Computed values

A surface Si atom (bonded to F and 3 O, and to N of the adsorbate; 1.2 Å below the adsorbate-free surface's top heavy atom) beside reacted Zr(NMe2)4 (split into C6H18FN3Zr (with F from the slab, on O and Si) and C2H6N (on Si)) on α-cristobalite SiO2(101) with 4.9 F per nm² (coverage 0.61 per nm²) was studied in r²SCAN on r²SCAN+rVV10 geometries (remark: other products may be lower), where its ground-state partial charge on Si from Bader analysis equals 3.23 e and its q_Bader(Si) with the core hole (hole charge included) equals 3.38 e.
Within DFT (r2SCAN), a carbon–aluminum defect pair (C_{i}–Al_{Si}) in 4H-SiC (4H host, defect of charge +3 at the Si site having 4 C atoms between 1.88 and 1.89 Å away) is found to have a Bader charge of one Si atom 3.1 Å from the defect center of 2.57 e, an average Bader charge of 2 Si atoms 3.2 Å from the defect center of 2.71 e, an average Bader charge of 3 Si atoms 3.3 Å from the defect center of 2.73 e and an average Bader charge of 2 C atoms 3.5 Å from the defect center of -2.74 e.